DFT results

r2SCAN+rVV10 run on one He atom on free-standing monolayer 1H-MoS2 with a vacancy of one Mo and all its six S neighbours, TS geometry for crossing the membrane finished: highest harmonic vibrational frequency of the guest (sheet fixed) = 231 cm⁻¹, 2nd highest harmonic vibrational frequency of the guest (sheet fixed) = 223 cm⁻¹
PBEsol on rescaled r2SCAN geometries run on Ag [Fm-3m], interstitial C, under 1 bar each of CH4 and H2, if no compound forms (remark: the same calculation in r2SCAN missed its lab check on heats of solution) finished: log₁₀ c_eq (dissolved C atoms per host atom, T = 100 °C) = -57.8, log₁₀ c_eq (dissolved C atoms per host atom, T = 400 °C) = -29.6, log₁₀ c_eq (dissolved C atoms per host atom, T = 800 °C) = -16.2
DFT (r2SCAN) run on As on Ga's site with added H near the interface of Al2O3 on cation-terminated In0.5Ga0.5As(001), 0.6 Å into In0.5Ga0.5As from interface 1 (cation-terminated top (001) face of In0.5Ga0.5As, in contact with Al2O3) (remark: one site in one model; the passivant doesn't stay bonded at the defect; includes a wider rearrangement of the stack; not checked against measurements) finished: ΔE(passivation) with H2 molecules as the source or sink of atoms, for ε_F at midgap in In0.5Ga0.5As (negative values exothermic) = -0.25 eV
DD-r2SCAN run on monoclinic HfO2 [P2_1/c], W_i center, μ_tot(q = +2) = 0 μB, μ_tot(q = +1) = 1 μB (remark: a lower electronic state was found; other motions may carry the capture; the host also self-traps holes; such barriers missed their lab check, and real ones can be far lower) finished: hole capture barrier from Marcus theory (initial charge state +1) = 1.52 eV
DD-r2SCAN run on 4H-SiC [P63mc], P on C's site next to P on Si's site, on the hexagonal site of C and the quasi-cubic site of Si, net spin 0 μB at charge +2 and 1 μB at charge +1 (remark: one charge is never the lowest (negative U); the pair isn't bound at some charges; such values missed their lab check) finished: vertical electron photoionization energy of the defect in charge state +1 = 1.72 eV, E_em^vert (h⁺ capture, initial q = +1) = 1.79 eV
DFT (PBEsol) run on single Al adatom at an A step (with a square microfacet) of Hf(0001) (remark: the same calculation in r2SCAN+rVV10 missed its lab check on barriers) finished: E_d for hopping along the lower side of the step edge = 0.549 eV, hopping barrier for interlayer transport down the step, measured from the upper-edge site = 1.067 eV, activation energy for step descent via the exchange mechanism, starting at the upper edge = 0.357 eV
RPBE on r2SCAN geometries run on substitutional Si on the Ti site in amorphous Ti42Si8N50, mean of the per-site values (remark: not checked against measurements; a learned potential made the glass; only 2 sites gave a value; sites were chosen for an easy hop of the host's atom) finished: vacancy binding energy, E_b, with a neighbouring Ti vacancy (positive if attractive) = 0.56 eV
r2SCAN+rVV10 run on single Sc atom on free-standing ML 1T-TiS2 with a top-bottom S vacancy pair at the shortest possible separation, at the highest point of the minimum-energy path through the sheet finished: out-of-plane distance from the center plane of the sheet = 0.95 angstrom, q_Bader(Sc) = 1.67 e, Hirshfeld spin moment of Sc = 0.11 μB, total spin magnetic moment = 5 μB, d_min(Sc–S) = 2.43 angstrom, d_min(Sc–Ti) = 2.74 angstrom
r2SCAN with semicore states run on gallium zinc oxide (amorphous, 1 Ga per 2 Zn), Zn atom (bonded to 4 O at 1.94 to 2.03 Å) (the higher in coupling of 2 such), non-defective cell, melt-quench realization 5 (remark: such values missed their lab check; a learned potential made the glass) finished: C_Q(⁶⁷Zn) = 22.0 MHz
DFT (r2SCAN) run on clean Si(100)-p(2×2) buckled-dimer surface after addition of 0.8 HBr per nm², recoil ejection of H from the surface, H bonded to 1 surface Si atom and 0.63 Å lower than the highest atom, initial velocity along the outward normal, 1.18 nm² supercell, T = 0 K (remark: Bader's method divides the host's own bonds unreliably) finished: average QTAIM charge of the Si atoms directly bonded to it before the impulse = 0.76 e
hybrid DFT (HSE06) run on near-interface O vacancy with added NH, for a-HfO2 on a-In2O3, distance from interface 1 into the amorphous HfO2: 1.0 Å (remark: one site in one model; a lower structure may be missing; the passivant doesn't stay bonded at the defect; the defect moves or rebonds away from this site; a nearby site is lower; a lower state of another sort isn't counted; includes a wider rearrangement of the stack; its depth differs with its charge; not checked against measurements) finished: E_pass (N2 and H2 molecular references, < 0 if exothermic) at E_F = E_midgap of amorphous In2O3 = -1.33 eV, reaction energy of defect + NH3 → passivated defect + H2 (negative if exothermic), Fermi level at mid-gap of amorphous In2O3 = -0.22 eV
rev-vdW-DF2 run on CHF2_ads on rhodium (100) (remark: this method missed its lab check) finished: formation energy taking HF(g), CH4(g) and H2(g) as reference states = 1.69 eV
DFT (r2SCAN) run on a-InGaZnO (In:Ga:Zn = 1:1:2), Ga atom (bonded to 4 O; 3.18 Å from the defect) at an O vacancy holding one H (charge -1; as H on metal; the missing O was bonded to 1 In, 1 Ga and 1 Zn; nearest metals Ga at 1.7 Å, In at 2.2 Å, Zn at 2.4 Å, Zn at 3.1 Å and Zn at 3.2 Å) (remark: not checked against measurements; a learned potential made the glass; it may ionize in a larger cell; metals trap two of the electrons, and in HSE06 such forms are almost never as stable as charge +1; without the cell's charged background, about 0.2 eV higher per unit of positive charge; with the core hole its sign may differ) finished: initial-state Ga 1s core-level shift (CLS) from the mean Ga binding energy in the defect-free film = -0.46 eV, initial-state chemical shift of the Ga 1s XPS binding energy from the same atom's defect-free value = -0.17 eV
DFT (PBEsol) run on bixbyite In2O3, P_O center, +3 charge state, P relaxes to an interstitial-like position next to the vacated site finished: distance r(P–O) to the 2 nearest O atoms adjacent to P or to its site before relaxation = 1.64 angstrom, longitudinal force constant between P and each of the 2 nearest O atoms neighboring it or its starting site = 19.5 eV/Å², shortest P–In distance among the neighbors of P and of its initial site = 2.46 angstrom, P–In bond-stretching force constant (closest In atom among the neighbours of P and of its original site) = 8.8 eV/Å², interatomic distance from P to its 2nd nearest In among the neighbours of P and of its original site = 2.75 angstrom, longitudinal force constant between P and the 2nd nearest of the In atoms neighboring it or its starting site = 3.6 eV/Å²
r2SCAN with semicore states run on gallium zinc oxide (amorphous, 1 Ga per 5 Zn), O atom (bonded to 4 Zn at 1.96 to 2.13 Å), non-defective cell, melt-quench realization 4 (remark: such values missed their lab check; a learned potential made the glass) finished: ¹⁷O quadrupole coupling constant (C_Q) = 2.21 MHz
DFT (r2SCAN) run on indium zinc oxide (amorphous, 5 In per 1 Zn), O atom (bonded to 2 In and 1 Zn; to 3 In and 1 Zn without the defect; 2.73 Å from the defect) at an O vacancy (charge +2; the missing O was bonded to 4 In; nearest metals In at 2.0 Å, In at 2.5 Å, In at 2.9 Å, In at 3.0 Å and Zn at 3.2 Å) (remark: such values missed their lab check; a learned potential made the glass; includes a lasting rearrangement of the glass) finished: ¹⁷O quadrupole coupling constant (C_Q) = 3.39 MHz, η (EFG) = 0.42